First-principles data

CaY2H4O2 (C2/m); r2SCAN; net magnetic moment 0.00 μB/atom
BaAc3 (I4/mmm, no. 139); r2SCAN; net magnetic moment 0.00 μB/atom